DFT results

Crystal  Symmetry  System  Functional  Calculated widest gap near the Fermi level [eV]  Calculated gap between filled and empty levels [eV]
lead zirconate titanate 50/50 (Pb2ZrTiO6)  P4mm, no. 99  Lu at the Zr position, 1 in 4  revPBE  2.473  0.000